DFT results

Task: estimate the r2SCAN+rVV10 result for the reaction O-H* + Sn(tBu)(NMe2)3 → O-Sn(tBu)(NMe2)2* + HNMe2 (first ligand exchange) on SiO2(101) surface (α-cristobalite) bearing 4.9 OH/nm² as single silanols (surface supercell of 1.63 nm²).
Answer: interatomic distance of the newly created Sn-O bond in the reaction product 1.96 Å